Calculated properties

With PBEsol on HSE06 geometries, we obtain for a Cuᵢ center in α-quartz SiO₂ [P3₂21] (charge +2, spin 1/2, about C1 symmetry, nucleus: O with 2 Si at 1.68 to 1.69 Å and 1 Cu at 1.89 Å, 1.89 Å from the atom with the most spin, mean of 2 alike) an isotropic ¹⁷O HFCC of -22.9 MHz, an anisotropic part b of the ¹⁷O hyperfine interaction (A∥ = a_iso + 2b) of -13.6 MHz, an eQV_zz/h at the ¹⁷O nucleus of 5.51 MHz and a Voronoi spin population of the atom of 0.076 electrons.

Calculations on a Si_Hf center in monoclinic HfO₂ (charge -1, spin 1/2, about C1 symmetry, nucleus: O with 1 Si at 1.67 Å and 2 Hf at 2.10 to 2.18 Å, 1.67 Å from the atom with the most spin) with r2SCAN on HSE06 geometries (remark: in a test radical the isotropic part was over 25% off the all-electron value) yield an isotropic ¹⁷O HFCC of -50.7 MHz and an anisotropic part b of the ¹⁷O hyperfine interaction (A∥ = a_iso + 2b) of -8.99 MHz.